Simulation summary

Calculations on Na2LiAgAu2C6 (C2) with hybrid DFT (HSE06) yield an incompressibility of 37 GPa.
With DFT (PBEsol), we obtain for SrZrRhAl (F-43m) an arithmetic mean of the Voigt and Reuss shear moduli of 20.10 GPa, an aggregate Young's modulus Y (VRH) of 56.49 GPa, a stiffness matrix element C11 of 140.1 GPa, a stiffness matrix element C12 of 78.67 GPa and a stiffness matrix element C44 of 15.05 GPa.
With DFT-LDA, we obtain for CaBaLi$_2$P$_2$ (P$\bar{3}$m1, No. 164) a stiffness matrix element C13 of 31.02 GPa, a stiffness matrix element C33 of 81.46 GPa, a stiffness matrix element C44 of 40.83 GPa, a Poisson's ratio (Voigt–Reuss–Hill average) of 0.204, an isotropic aggregate V$_P$ of 5.520 km/s and a polycrystalline transverse sound velocity of 3.364 km/s.
Calculations on SnLu$_3$C (Pm$\bar{3}$m, No. 221) with LAK yield a near-Fermi-level density of states (DOS, window half-width ≈ 0.2 eV) of 0.383 states/eV per atom.
Calculations on Au$_3$VY$_2$ (R$\bar{3}$m, No. 166) with DFT-LDA yield a near-Fermi-level density of states (DOS, window half-width ≈ 0.2 eV) of 1.194 states/eV per atom, a degree of spin polarisation around E$_F$ of 18.19 % and a largest atomic spin magnetic moment of 2.569 μ_B.
Calculations on GaZnAuSe$_3$ (Cm, No. 8) with optB86b-vdW yield a calculated band gap E$_g$ of 0.00 eV.
Calculations on LiZnAs (lithium zinc arsenide) (Cmc2$_1$, No. 36) with AFQMC yield an atomization energy per atom of 2.496 eV per atom.
With DFT (PBEsol), we obtain for BaCu3O4 (Cmmm) (remark: without LO-TO splitting) a maximum zone-center phonon frequency (no LO-TO splitting) of 553 cm-1.
With HISS, we obtain for GaScN2 (C2/m) a calculated E$_g$^dir of 3.209 eV.
With DFT (PBEsol), we obtain for InFe (Cmmm, No. 65) a near-Fermi-level density of states (DOS, window half-width ≈ 0.4 eV) of 0.749 states/eV per atom, a degree of spin polarisation around E$_F$ of -42.26 % and a largest atomic spin magnetic moment of 2.082 μ_B.
With GFN1-xTB (tight binding), we obtain for ordered Ge$_{0.4}$Sn$_{0.6}$ (R3m, No. 160) a softest optical mode frequency at q = 0 (negative if unstable) of 20.27 cm-1.
Calculations on Ag$_2$B$_2$SeTe$_3$ (C2, No. 5) with DFT (r2SCAN) yield an average B-site bond length (4 nearest neighbors) of 2.250 Å.